Calculated properties

| compound | symmetry | system | theory | remark | substitutional energy [eV] |
|---|---|---|---|---|---|
| 1T-PtSe2 | - | Lu_{Pt} defect, 1 in 9 | DFT-LDA | doubtful: it includes the strain energy of another functional's geometry | -1.7 |
| Ta3Al2C | P4132 | N_{C} defect, 1 in 4 | DFT-LDA | doubtful | -2.2 |
| TiTaSn4 | I4/mcm | vanadium substitutional on Ta, 1 in 4 | DFT (PBEsol) | - | -0.1 |
| Ta2GaC MAX phase | - | Sn_{Ga} defect, 1 in 8 | mBEEF | doubtful: it includes the strain energy of another functional's geometry | 0.7 |
| Sc5IrZn4 | P4/mmm | Mg_{Sc} defect (site 1 of 3), 1 in 20 | DFT (PBEsol) | - | 0.4 |
| Mg2SiO4 | Fd-3m | Zr_{Mg} defect, 1 in 8 | r2SCAN+D3(BJ)-ATM | - | 3.2 |
| AlSb | F-43m | Cl substituting for Sb, 1 in 16 | r2SCAN+D3(BJ)-ATM | - | 1.8 |
| PdSe2 | Pa-3 | In substituting for Pd, 1 in 8 | HSE06 hybrid DFT | doubtful: it includes the strain energy of another functional's geometry | 0.0 |